DFT results

Task: estimate the HSE06-D3(BJ)//r²SCAN+rVV10 result for the reaction AcOH → OAc* + H* (by O-H scission; AcOH = acetic acid) on Cu2O(100) with 5.6 bridging OH per nm² (a model of copper's native oxide) (1.43 nm² cell) (remark: r2SCAN+rVV10 missed its lab check on barriers).
Answer: energy barrier with respect to the adsorbed state 0.49 eV and apparent barrier (transition state vs. separated reactants) -0.40 eV

Q: What does RPBE on rescaled r²SCAN geometries give for O migration by the interstitial mechanism in Zr (space group P63/mmc) (remark: the same calculation in r2SCAN missed its lab check on diffusivities)?
A: The migration energy for three-dimensional diffusion excluding zero-point energy is 1.73 eV and the E_m for 3D diffusion (incl. r2SCAN ZPE) is 1.72 eV.

Task: estimate the HSE06 hybrid DFT result for silicon incorporated on the phosphorus sublattice (SiP) in zinc-blende aluminum monophosphide (space group F-43m) (in the q = -1 charge state).
Answer: shortest Si–Al distance around Si (×4) 2.37 angstrom and Si–Al stretching force constant for the 4 nearest Al neighbors 8.3 eV/Å²

Task: estimate the B2GP-PLYP-D3(BJ)//ωB97X-D3(BJ) result for gaseous CoMe(CO) (name: carbonyl(methyl)cobalt) (remark: not checked against measurements; the double hybrid and the other functionals disagree).
Answer: adiabatic electron affinity (EA_a) 0.33 eV and vertical detachment energy of the anion 0.46 eV

Q: What does HSE06-D3(BJ)//r²SCAN+rVV10 give for the etch step H(g) → H (on its neighbour Ge), with the surface's Ge-Ge parted (the first reaction of H• near the Ge-Ge back bond of (*Ge)2GeH2; once the site has reacted with 1 H2) on Si0.5Ge0.5(100)-(2×1), with one H on each dimer atom (1.22 nm² cell) (remark: not checked against measurements; one random arrangement of the alloy)?
A: The reaction energy relative to the separated reactants is -0.78 eV.

Q: What does r2SCAN meta-GGA give for the Σ7 (41-50) twin boundary in WC-type MoP (remark: not checked against measurements)?
A: The grain boundary formation energy is 1.195 J/m^2 and the excess volume per area, ΔV/A is 0.14 angstrom.

Q: What does r²SCAN+rVV10 give for beryllium- and hafnium-codoped wurtzite AlN, with 12.5% and 12.5% of cation sites occupied, respectively (unstressed single-domain crystal, disorder represented by a single Al36Be6Hf6N48 quasirandom cell) (remark: this method missed its lab check)?
A: The piezoelectric charge constant d33 is 12.4 pm/V, the piezoelectric charge constant d31 is -4.8 pm/V, the piezoelectric charge constant d15 is -1.8 pm/V and the substrate-clamped piezoelectric response d33,f along c is 8.13 pm/V.

Task: estimate the B3LYP-D4/C-PCM result for the intermediate in the aqueous oxidation of the Si-H bond of SiH2(GeH3)-H (a cluster model of SiGe) by HO2⁻ (3 further explicit waters, etchant at 1 mol/L, multistep oxidation; at this point: adduct).
Answer: distance between the central Si and the leaving H 1.496 angstrom, Si-O bond length (entering group) 1.857 angstrom and angle between the newly formed bond and the leaving-group bond 84 degrees

Task: estimate the r²SCAN+rVV10//rev-vdW-DF2 result for the Al/Ni-terminated NiAl(110) surface with adsorbed Ni(CH3CH(CH2)NC(CH3)NCH(CH3)CH3) (remark: the same calculation in rev-vdW-DF2 missed its lab check).
Answer: energy of formation from Ni(s), CH4(g), NH3(g) and H2(g) 7.77 eV

Task: estimate the r²SCAN+rVV10 result for the reaction Si-C + NH3 → Si-NH2 + H-C of one molecule with one Si-C bond in amorphous SiBCN with 8% H (modelled as Si28B24N54C8H10) (at one 1.81 Å bond picked as typical, with the attacked Si bonded to 2 N and 2 C, and the leaving C to 2 B and 2 Si at angles of 81°, 104° and 132° to the bond, in the product) (remark: the glass is a bond-switching model; other bonds change too; the attacked bond doesn't fully break).
Answer: interatomic distance from the attacked Si center to the leaving-group C 2.02 angstrom, distance of the molecule's nitrogen atom from the attacked silicon atom 1.82 angstrom, internuclear distance r from the transferred H to the N of the attacking molecule 2.20 angstrom and distance d(C–H) between the leaving and transferred atoms 1.11 angstrom

Q: What does LAK on r²SCAN geometries give for a Zn atom (neighbours O at 1.91, 1.93, 2.09, 2.14 and 2.35 Å; nearest metal In at 2.96 Å; 2.59 Å from the defect) at interstitial H (charge +1; as a hydroxyl; nearest metals Zn at 2.4 Å, Zn at 2.5 Å, Zn at 2.6 Å, In at 2.7 Å and Zn at 2.9 Å) in amorphous InGaZnO4 (remark: such values missed their lab check; a learned potential made the glass; includes a lasting rearrangement of the glass; the sign means little, as η is near 1)?
A: The ⁶⁷Zn quadrupolar coupling constant C_Q is 16.0 MHz and the EFG asymmetry parameter η is 0.93.

Task: estimate the one-shot HSE06 on r²SCAN+rVV10 orbitals and geometries result for an m-ZrO2 (001) slab in vacuum (P21/c, 6 cation layers) (each face with 1 extra O in peroxide form per 27 Å² surface cell) (remark: this method missed its lab check; the k-mesh can miss a band edge).
Answer: bulk-referenced ionization potential (average of the two surfaces) 8.29 eV

Q: What does r2SCAN meta-GGA give for Ag at the Cu(111)/TiN(111) coincidence interface with N-terminated TiN (one solute atom per 0.66 nm², with TiN strained -2.4% and -2.4% to fit a 4:3 surface-cell match at 30° rotation) (remark: not checked against measurements; an idealized interface, with no sites tried inside the TiN)?
A: The ΔE_seg^s, bulk Cu substitutional site → Cu fracture surface (negative if segregation is favored) is -0.58 eV.

Q: What does r2SCAN meta-GGA give for substitutional Cl at the O site in a-InGaZnO with In:Ga:Zn = 1:3:2 (O site, original bond lengths Ga–O 1.84 Å, Zn–O 1.98 Å, Ga–O 2.01 Å, Zn–O 2.16 Å, E_F at the CBM, referenced to ½Cl2 and ½O2) (remark: a learned potential made the glass; not checked against measurements; one site in one model; a lower form of another sort isn't counted)?
A: The formation energy in charge state +1 is 2.72 eV.

Q: What does HSE06 ΔSCF on r²SCAN+rVV10 geometries give for an O atom (in CH3O3S; bonded to S, and to Zn of the surface; accepting an H bond from O; one of 3 alike) of the adsorbed product of the step OH* + MeSO3H → O3SMe* + H2O on ZnO(0001) (wurtzite, hydroxylated, 5.6 bridging OH/nm²) (areal coverage of 0.92 per square nanometer) (remark: its lab check passed, but had no case like this; the slab has an unscreened polarization field; the slab's own field lowers the top's lines by roughly 0.2 eV against the substrate's; the product may have lower forms)?
A: The E_B(O 1s) (adsorbate-free surface E_vac = 0, calibrated to one experimental line) is 536.13 eV and the O 1s binding energy shift relative to the substrate peak is 3.02 eV.

Q: What does PW6B95-D3(BJ)//ωB97X-D3(BJ) give for an intermediate in the insertion AlF3(g) + SiH2(g) → Al(SiH2F)F2(g) (singlet state, old and new bonds both present) (remark: not checked against measurements)?
A: The relative enthalpy ΔH at 298 K (isolated reactants taken as zero) is -143.0 kJ/mol.

Task: estimate the ωB97M-V/C-PCM//B3LYP-D4 with no outer waters result for [Fe(H2O)6]³⁺(aq) + C3H6NO2⁻(aq) ⇌ [Fe(C3H7NO2)(OH)(H2O)4]²⁺(aq) + H2O (ligand, in any protonation state: β-alaninate) (remark: the same calculation in ωB97M-V/SMD missed its lab check).
Answer: binding constant expressed as log10 K at 25 °C 37.1

Task: estimate the HSE06 hybrid DFT result for nitrogen adatom on a free-standing trigonal-prismatic (2H) MoS2 monolayer (remark: the same atoms are lower as another defect; not checked against measurements).
Answer: E_f(q = 0), N2 gas reference 4.04 eV

Q: What does HSE06 on r²SCAN+rVV10 geometries give for Ta-doped 2H-MoS2 (P63/mmc) with 4.17% of Mo sites substituted (7.7×10²⁰ cm⁻³) (layered bulk crystal, periodic neutral dopants, pristine r2SCAN+rVV10 cell, no SOC) (remark: not checked against measurements)?
A: The Fermi velocity relative to that of the undoped band, corrected for supercell zone folding is 0.99, the spectral weight of the band crossing E_F after unfolding is 86 %, the projection of the band onto Ta atoms at the Fermi surface is 5.2 % and the projection of the pristine host band onto the atom the dopant replaces, at the Fermi surface is 2.9 %.

Q: What does HSE06 hybrid DFT give for a vacancy of N in BN (space group F-43m) (in its lowest form at each charge) (remark: not checked against measurements)?
A: The formation energy relative to the unstrained crystal at -1.5% hydrostatic volume strain, charge -1, Fermi energy at the valence band edge is -49 meV, the formation energy relative to the unstrained crystal at +1.5% hydrostatic volume strain, charge -1, Fermi energy at the valence band edge is 36 meV, the change in defect formation energy at -2% biaxial strain in the (001) plane, most favorable orientation, charge state -1, Fermi level at the VBM is -901 meV, the change in defect formation energy at +2% biaxial strain in the (001) plane, most favorable orientation, charge state -1, Fermi level at the VBM is -430 meV, the formation enthalpy change of the defect in charge state -1 with uniaxial loading along [110] to -1% strain, preferred orientation, Fermi energy at the valence-band edge is -244 meV and the formation enthalpy change of the defect in charge state -1 with uniaxial loading along [110] to +1% strain, preferred orientation, Fermi energy at the valence-band edge is -116 meV.

Q: What does transition-state theory on ωB97M-V//r²SCAN+rVV10 give for bis(tert-butylimido)bis(dimethylamido)molybdenum adsorbed on a full inhibitor layer of (dimethylamino)trimethylsilane (bound by SiMe3(NMe2) + H* → SiC3H9* + C2H7N; 2.7 per nm²), less one molecule per cell, on non-crystalline Al2O3 with 7.2 surface OH groups per square nanometer (1.11 nm² of surface per supercell) (remark: not checked against measurements; crowded by its periodic images; one patch of a glass that a learned potential made; the slab has a lower form; with estimated vibrations)?
A: The E_a(molecular desorption, 250 °C) in the Arrhenius rate law is 1.15 eV, the decadic logarithm of the molecular desorption rate constant in s⁻¹ at 150 °C is 5.9, the decadic logarithm of the molecular desorption rate constant in s⁻¹ at 250 °C is 8.6 and the decadic logarithm of the molecular desorption rate constant in s⁻¹ at 350 °C is 10.4.

Q: What does r2SCAN meta-GGA give for polar orthorhombic (Pca21) ZrO2 with Cd on 3.12% of the cation sites and compensating vacancies on 1.56% of the O sites (stress-free, one quasi-random Zr31CdO63 cell, uniform polarization reversal with oxygen crossing the cation planes, through Pbcm) (remark: not checked against measurements)?
A: The ferroelectric switching barrier is 141.3 meV per formula unit, the energy of the switched state relative to the initial state, with the dopant sites unchanged is 0.0 meV per formula unit and the P_s = ΔP/2 along the c axis is 66.0 μC cm⁻².

Task: estimate the PBE0-D3(BJ)//ωB97X-D3(BJ) result for an intermediate in the gas-phase exchange of ligands between AlF3 and Al(C2H5)3 to give Al(C2H5)F2 and Al(C2H5)2F (singlet state, old and new bonds both present) (remark: not checked against measurements).
Answer: relative enthalpy ΔH at 298 K (isolated reactants taken as zero) -163.1 kJ/mol

Q: What does rev-vdW-DF2//r²SCAN+rVV10 give for a full inhibitor layer of tris(dimethylamino)(methyl)silane (bound by SiMe(NMe2)3 → SiC7H20N3* + ½ H2) on clean (111) surface of copper (inhibitor coverage 2.0 nm⁻² (molecules), 1.48 nm² cell) (remark: r2SCAN+rVV10 missed its lab check on layers' densities and losses; the full layer is unfavourable at 200 °C and 100 Pa; this layer may not form)?
A: The layer-averaged reaction energy per molecule is 0.00 eV and the reaction energy of putting back the most weakly held molecule is 0.05 eV.

Q: What does HSE06 ΔSCF on r²SCAN+rVV10 geometries give for a C atom (bonded to 3 H and C; C-C 1.48 Å) of intact adsorbed acetylacetone (enol) on bare β-Si3N4(0001) (coverage 0.67 per nm²) (remark: not checked against measurements; the surface is metastable, as it has a lower form; at best metastable, as a reacted form is lower)?
A: The C 1s core-level shift (CLS) referenced to the C atom bonded to 3 H and one C, 1.50 Å from the adjacent heavy atom, in an isolated acetylacetone molecule is 0.75 eV.

Task: estimate the r²SCAN+rVV10//rev-vdW-DF2 result for transfer of the cyclo-CH2CHCHCHCHCH ligand from the Rh adatom of Rh(cyclo-CH2CHCHCHCHCH)* to the Rh(211) surface (remark: this method puts whole depositions too far uphill; the slab's lower magnetic state isn't used).
Answer: reaction energy with each species adsorbed separately 0.10 eV

Q: What does B2GP-PLYP-D3(BJ)//ωB97X-D3(BJ) give for the gas-phase dissociative electron attachment e⁻ + Si(NEtMe)(OMe)3 → Si(NEtMe)(OMe)2 + OCH3⁻ (remark: not checked against measurements)?
A: The thermochemical onset at 0 K is 3.75 eV.

Task: estimate the PBE0-D3(BJ)//ωB97X-D3(BJ) result for the gas-phase reaction Hf(CH3)2Cp2 + SiF(OH)(OSiH3)2 → Hf(OSiF(OSiH3)2)(CH3)Cp2 + CH4 (second reactant: a molecular model of a silanol beside a fluoride; surface modeled: silica) (remark: not checked against measurements).
Answer: enthalpy of activation at 298 K (singlet pathway, from separated reactants) -2.1 kJ/mol

Task: estimate the r²SCAN+rVV10 result for a C atom (in C8H10O2Ru; bonded to 3 H and C; 3.3 Å above the adsorbate-free surface's top heavy atom) of the adsorbed product of the step Ru(dmbd)(CO)3 → Ru(dmbd)(CO)2* + CO* (dmbd = 2,3-dimethylbutadiene) on clean TiN(100) (areal coverage of 0.86 per square nanometer) (remark: the product may have lower forms).
Answer: d_min(C–H) 1.09 angstrom, C-H bond length (max) 1.10 angstrom and C–C bond length 1.50 angstrom

Task: estimate the r2SCAN meta-GGA result for a Ga atom (bonded to 4 O; 2.20 Å from the defect) at an O vacancy holding one H (charge +1; as H on metal; the missing O was bonded to 3 In and 1 Ga; nearest metals In at 1.9 Å, In at 2.5 Å, In at 2.6 Å, Ga at 2.7 Å and Zn at 3.0 Å) in amorphous oxide with a metal composition of In:Ga:Zn = 1:2:1 (remark: such values missed their lab check; a learned potential made the glass; includes a lasting rearrangement of the glass).
Answer: gallium-71 quadrupolar coupling C_Q -21.1 MHz and EFG asymmetry parameter η 0.40

Task: estimate the r²SCAN ΔSCF on r²SCAN+rVV10 geometries result for an N atom (bonded to N and C) of gaseous 1,3-diisopropyltriazene (Htriaz) (molecule in isolation).
Answer: N 1s ionization potential (IP, relative to vacuum, aligned to one experimental line) 404.38 eV, ΔBE(N 1s) vs. gas-phase NH3 (reference N bonded to 3 H) -1.14 eV, initial-state contribution to the N 1s core-level shift relative to N bonded to 3 H in gas-phase NH3 0.89 eV and N 1s BE shift due to final-state effects, referenced to N with 3 bonded H neighbors in NH3 vapor -2.03 eV

Task: estimate the RPBE on rescaled r²SCAN geometries result for an isolated 1.98 nm thick (110) slab of copper dialuminide (space group I4/mcm) (19 atomic planes, both surfaces ending in Al 0.77 Å above the adjacent Cu plane as cut) (remark: this method missed its lab check on elements' work functions).
Answer: work function 4.21 eV